{"compound": "iridium(IV) oxide", "space_group": "P4₂/mnm, no. 136", "system": "vacancy-assisted calcium migration, substitutional on the Ir site, paired with V_Ir", "method": "r2SCAN", "remark": "this method missed its lab check; a structure wasn't relaxed in its final electronic state", "activation energy for diffusion with a frozen-in vacancy concentration [eV]": 4.64}
{"compound": "hafnium diboride", "space_group": "P6/mmm, no. 191", "system": "vacancy-assisted molybdenum migration, substitutional on the Hf site, paired with V_Hf", "method": "r2SCAN", "remark": "this method missed its lab check; may not be converged with the cell's size; a lower path may be missing", "activation energy for diffusion with a frozen-in vacancy concentration [eV]": 6.04}
{"compound": "MoP", "space_group": "P-6m2", "system": "Na migration by the vacancy mechanism, on Mo's site, paired with a vacancy of Mo", "method": "RPBE on r²SCAN geometries", "remark": "the same calculation in r2SCAN missed its lab check; a structure wasn't relaxed in its final electronic state", "activation energy for diffusion with a frozen-in vacancy concentration [eV]": 3.50}
{"compound": "titanium(IV) carbide", "space_group": "Fm3̄m, no. 225", "system": "vacancy-assisted lithium migration, substitutional on the Ti site, paired with V_Ti", "method": "PBEsol on r²SCAN geometries", "remark": "the same calculation in r2SCAN missed its lab check; a lower path may be missing", "activation energy for diffusion with a frozen-in vacancy concentration [eV]": 3.78}
{"compound": "ZrC", "space_group": "Fm-3m", "system": "Pd migration by the vacancy mechanism, on Zr's site, paired with a vacancy of Zr", "method": "r2SCAN", "remark": "this method missed its lab check; a lower path may be missing", "activation energy for diffusion with a frozen-in vacancy concentration [eV]": 2.06}
{"compound": "TaSi2", "space_group": "P6222", "system": "Hf migration by the vacancy mechanism, on Ta's site, paired with a vacancy of Ta", "method": "PBEsol on r²SCAN geometries", "remark": "the same calculation in r2SCAN missed its lab check; an upper bound", "activation energy for diffusion with a frozen-in vacancy concentration [eV]": 5.59}
{"compound": "nickel monosilicide", "space_group": "Pnma, no. 62", "system": "vacancy-assisted platinum migration, Pt_Si + V_Si start, lowest-energy pair with Pt on the Ni site, axes b < a < c", "method": "r2SCAN", "remark": "this method missed its lab check; may not be converged with the cell's size", "activation energy for diffusion with a frozen-in vacancy concentration [eV]": 1.04}
{"compound": "Al3 Ru2", "space_group": "I4/mmm, no. 139", "system": "vacancy-assisted silicon migration, substitutional on the Al site, paired with V_Al", "method": "r2SCAN", "remark": "this method missed its lab check", "activation energy for diffusion with a frozen-in vacancy concentration [eV]": 1.17}